Simulation summary

| Compound | Space group | Method | Density [g/cm³] | Energy above the convex hull of competing phases [meV per atom] |
|---|---|---|---|---|
| BSBr | Cc | r²SCAN+D4 | 2.80 | 76 |